* BaGa2Ge2 (Cmcm), (010) facet, 10.7 Å thick: PBEsol work function Φ 3.5 eV
* RbAu2PSe4 (I222): HSE12s+SOC theoretical largest energy gap near the Fermi level 1.861 eV, theoretical gap between the highest occupied and lowest unoccupied levels 1.861 eV
* ZnGaNO (Pmc2_1), (010) facet, 16.7 Å thick: HSE06 electron affinity 4.1 eV
* GaP (R-3m): r2SCAN lattice constant a 3.841 Å, lattice constant c 19.10 Å
* ordered YSc0.5In0.5N2 (Pmm2), neutral point defect In_i, 32-site supercell: LDA theoretical largest energy gap near the Fermi level 0.742 eV, theoretical gap between the highest occupied and lowest unoccupied levels 0.000 eV
* Hf2InN (R3m), (11-20) surface, 6.4 Å film: HSE06 near-Fermi-level density of states (DOS, window half-width ≈ 0.2 eV) 0.389 states/eV per atom
* Pt3Cu2 (P-3m1), point defect Li_Cu, substitution level 1/14: r2SCAN near-Fermi-level density of states (DOS, window half-width ≈ 0.4 eV) 0.754 states/eV per atom
* AgZnBi (C2/m), neutral Ag-on-Bi antisite, 24-atom cell: HSE06 near-Fermi-level density of states (DOS, window half-width ≈ 0.4 eV) 0.263 states/eV per atom